Calculated properties

With r²SCAN+rVV10, we obtain for amorphous HfO2 with 6.7 × 10¹⁴ OH cm⁻² originally, after conversion of 6.7 × 10¹⁴ cm⁻² of them to F (lateral cell area of 1.20 nm²) (remark: a rebuilt layer, which a real surface needn't reach; from a provisional projection; one patch of a glass that a learned potential made) a mean F-Hf ICOHP (added F bonded to 2 Hf) of -3.98 eV and a mean F-Hf bond order ICOBI (added F bonded to 2 Hf) of 0.41.